1. CH<sub>2</sub>CH<sub>2</sub>OH adsorbed on (111)-oriented iridium after prior adsorption of 1.9 C₅H₅ groups per nm², in-plane cell area 1.61 nm²: rev-vdW-DF2 (remark: the layer has a lower arrangement that the search missed) smallest bond length between C of the adsorbate and Ir of the surface 2.12 Å, smallest bond length between O of the adsorbate and Ir of the surface 2.30 Å, maximum C-H bond length within the adsorbate 1.11 Å, d(C–C) in the adsorbate 1.51 Å, intra-adsorbate C–O bond length 1.46 Å, intra-adsorbate O–H bond length 0.98 Å